- InGaZnO4 in a low-density amorphous state at 5.53 g/cm³, In atom (bonded to 5 O; 3.40 Å from the defect) at an O vacancy holding one H (charge +1; as H on metal; the missing O was bonded to 3 In and 1 Ga; nearest metals Ga at 1.9 Å, In at 2.3 Å, In at 2.4 Å, In at 2.5 Å and In at 3.0 Å): r2SCAN meta-GGA (remark: not checked against measurements; a learned potential made the glass; without the cell's charged background, about 0.2 eV higher per unit of positive charge; with the core hole its sign may differ) initial-state chemical shift of the In 1s binding energy from its mean in the defect-free film -0.16 eV, In 1s BE shift (initial state only, same atom, defective minus pristine) 0.05 eV